Calculations on Sr3CaCu2 [P4/mmm] with PBEsol yield a resistivity ρ at 300 K of 30.0 μΩ·cm. Calculations on Ti5TaC4Si2 [P3m1] with PBEsol yield a resistivity ρ at 300 K of 23.8 μΩ·cm. Calculations on Pt3Ru [I4/mmm] with r2SCAN yield a resistivity ρ at 300 K of 10.9 μΩ·cm. With r2SCAN, we obtain for GaNi2Si [P4/mmm] a resistivity ρ at 300 K of 11.4 μΩ·cm.